Calculated properties

Crystal, Space group, System, Functional, Result
LuMoO4Br, P-1, -0.8% uniaxial strain along [001], GGA-PBEsol, lowest Γ-point phonon frequency excluding acoustic modes (imaginary reported as negative) 43.87 cm-1
Mo3SSe2Te3, P3m1, -, rVV10, average DOS within approximately ±0.2 eV of the Fermi level 0.433 states/eV per atom
ordered LiBa0.5Sr0.5Sb, P-3m1, -, PBE0, computed E_gap 1.8 eV
Nb2Rh2In, I4/mmm, -, r²SCAN, average DOS within approximately ±0.4 eV of the Fermi level 0.804 states/eV per atom; maximum zone-centre phonon frequency ω_max of the modelled cell 248.3 cm-1
Ca2AuNi2, Immm, on the lattice of Ca2RhNi2, HSE, computed E_gap 0.0 eV
WRu3Ga2, P4/mmm, -, r²SCAN, computed E_gap 0.0 eV
TlAlMo2O8, P-3m1, on the lattice of CsAlMo2O8, r²SCAN, computed E_gap 4.3 eV
TiV2Mo, F-43m, -, HSE, average DOS within approximately ±0.2 eV of the Fermi level 1.340 states/eV per atom; mean magnitude of the group velocity on the Fermi surface 4.569 10⁵ m/s
Ca2Li3, P-3m1, -, MS1, average DOS within approximately ±0.2 eV of the Fermi level 0.756 states/eV per atom
Mg3TiRh4, R-3m, -, PBEsol+DMFT, computed E_gap 0.0 eV
TiVNi6, Cmmm, -, r²SCAN+rVV10, V/N 11 A^3/atom
Hf3ZrO8, P1, -, r²SCAN, harmonic mean of the directional hole effective masses 1.922 m0; maximum zone-centre phonon frequency ω_max of the modelled cell 737.4 cm-1; ΔH_mix relative to HfO2 (Pca21) and ZrO2 (Pca21) 0.214 meV per atom